V2Os (space group I4/mmm) by PBE -> atomic volume 13.5 Å^3/atom